First-principles data

harmonic transition-state theory on r²SCAN+rVV10//rev-vdW-DF2 gives the conversion of surface-bound HCHO to surface-bound HCO and one H adatom on Ru(0001) with acac preadsorbed at an areal density of 2.5 nm⁻² (1.59 nm² cell, acac: acetylacetonate) (remark: the same calculation in rev-vdW-DF2 missed its lab check on clean surfaces' barriers; any barrier to entering the layer is left out) a log10 of the reaction probability per collision from the gas (300 °C, if the layer doesn't block it) of 0.0.

harmonic transition-state theory on rev-vdW-DF2 gives CH₃CH₂I(ads) → CH₂CH₂I(ads) + H(ads) on Rh(111) at a Cl precoverage of 6.0 nm⁻² (supercell area of 1.01 nm²) (remark: this method missed its lab check on clean surfaces' barriers; any barrier to entering the layer is left out) a log10 of the reaction probability per collision from the gas (300 °C, if the layer doesn't block it) of -5.1.

harmonic transition-state theory on r²SCAN+rVV10//rev-vdW-DF2 predicts that the reaction MoO2(acac)2* → MoO2(acac)* + acac* on Mo(110) precovered with 9.1 NH per nm² (1.75 nm² cell, acac: acetylacetonate) (remark: the same calculation in rev-vdW-DF2 missed its lab check on clean surfaces' barriers; the layer has a lower arrangement that the search missed; the barrier may be too high, as the path starts above the reactants' lowest state; the layer rearranges into a higher form than its reference, and a lower one may exist; any barrier to entering the layer is left out; only an estimate, as no saddle converged; may be too fast, as any rise to the separated fragments isn't counted) has a log10 of the reaction probability per collision from the gas (300 °C, if the layer doesn't block it) of 0.0.

harmonic transition-state theory on rev-vdW-DF2 gives the reaction IrCp(CO)2* → Ir(CO)2* + (Cp)* on Ir(111) precovered with 1.2 (Cp) per nm² (supercell area of 1.61 nm²) (remark: this method missed its lab check on clean surfaces' barriers; may be too fast, as any rise to the separated fragments isn't counted) a log10 of the reaction probability per collision from the gas (300 °C, if the layer doesn't block it) of 0.0.